We ran DFT (PBEsol) on W substituting for Mo at the (114)[1-10] symmetric tilt grain boundary in C11b MoSi2 (one solute atom per 0.81 nm²) (remark: not checked against measurements) and found that its impurity segregation energy at the most favourable site with respect to a substitutional lattice site in bulk MoSi2 (negative = exothermic) is 0.01 eV.